We ran r²SCAN+U on Cr3Ca2O8 (P-1) and found that its Cr 3d orbital occupancy per atom is 3.9, its centre of gravity of the occupied Cr 3d states with respect to the top of the valence band is -3.18 eV, its O 2p orbital occupancy per atom is 5.0 and its centre of gravity of the occupied O 2p states with respect to the top of the valence band is -3.20 eV.

We ran r²SCAN+rVV10 on GaInSe3 (P61) and found that its Se 4p orbital occupancy per atom is 4.5 and its centre of gravity of the occupied Se 4p states with respect to the top of the valence band is -2.11 eV.

When Rb2SiTeSeS (C2/m) is calculated with r²SCAN+rVV10, the Rb 4p orbital occupancy per atom is 6.0, the centre of gravity of the occupied Rb 4p states with respect to the top of the valence band is -10.57 eV, the Si 3p orbital occupancy per atom is 2.3, the Te 5s orbital occupancy per atom is 1.8, the centre of gravity of the occupied Te 5s states with respect to the top of the valence band is -9.75 eV and the Te 5p orbital occupancy per atom is 4.8.

When GaAu3Cu12 (P4/mmm) is calculated with DFT (r2SCAN), the Cu 3d orbital occupancy per atom is 9.8, the Cu 3d-band center vs. E_F (occupied states) is -2.92 eV, the Au 5d orbital occupancy per atom is 9.7, the Au 5d-band center vs. E_F (occupied states) is -5.24 eV, the Ga 4s orbital occupancy per atom is 1.4 and the Ga 4s-band center vs. E_F (occupied states) is -7.20 eV.

When Y6MgTe8 (Fm-3m) is calculated with r²SCAN+rVV10, the Y 4d orbital occupancy per atom is 2.1, the Te 5s orbital occupancy per atom is 1.7, the Te 5s-band center vs. E_F (occupied states) is -12.51 eV, the Te 5p orbital occupancy per atom is 4.7 and the Te 5p-band center vs. E_F (occupied states) is -4.16 eV.

When K2Sb2Te3Se (P1) is calculated with r²SCAN+rVV10, the K 3p orbital occupancy per atom is 6.0, the centre of gravity of the occupied K 3p states with respect to the top of the valence band is -13.45 eV, the Sb 5s orbital occupancy per atom is 1.9, the centre of gravity of the occupied Sb 5s states with respect to the top of the valence band is -8.48 eV, the Sb 5p orbital occupancy per atom is 2.7 and the Te 5s orbital occupancy per atom is 1.8.

We ran DFT (r2SCAN) on RuSbS (P21/c) and found that its Ru 4d orbital occupancy per atom is 7.3, its centre of gravity of the occupied Ru 4d states with respect to the top of the valence band is -2.29 eV, its Sb 5s orbital occupancy per atom is 1.6, its centre of gravity of the occupied Sb 5s states with respect to the top of the valence band is -9.09 eV, its Sb 5p orbital occupancy per atom is 3.0 and its centre of gravity of the occupied Sb 5p states with respect to the top of the valence band is -3.09 eV.

When CsAgOsBr6 (P312) is calculated with r²SCAN+rVV10, the Br 4p orbital occupancy per atom is 5.4 and the centre of gravity of the occupied Br 4p states with respect to the top of the valence band is -2.90 eV.

When Ti5WZn4 (P4/mmm) is calculated with DFT (r2SCAN), the Ti 3d orbital occupancy per atom is 3.1, the Ti 3d-band center vs. E_F (occupied states) is -1.52 eV, the W 5d orbital occupancy per atom is 5.2, the W 5d-band center vs. E_F (occupied states) is -1.83 eV, the Zn 3d orbital occupancy per atom is 9.9 and the Zn 3d-band center vs. E_F (occupied states) is -7.30 eV.

When Sc8CO3S3 (R-3m) is calculated with DFT (r2SCAN), the S 3p orbital occupancy per atom is 4.7 and the S 3p-band center vs. E_F (occupied states) is -5.37 eV.

We ran DFT (r2SCAN) on NbP2 (C2/m) and found that its Nb 4d orbital occupancy per atom is 4.3, its Nb 4d-band center vs. E_F (occupied states) is -2.96 eV, its P 3p orbital occupancy per atom is 3.5 and its P 3p-band center vs. E_F (occupied states) is -3.40 eV.

When Cu5Au2Ga (I4/mmm) is calculated with DFT (r2SCAN), the Cu 3d orbital occupancy per atom is 9.8, the Cu 3d-band center vs. E_F (occupied states) is -3.03 eV, the Au 5d orbital occupancy per atom is 9.7, the Au 5d-band center vs. E_F (occupied states) is -4.82 eV, the Ga 4s orbital occupancy per atom is 1.3 and the Ga 4s-band center vs. E_F (occupied states) is -7.35 eV.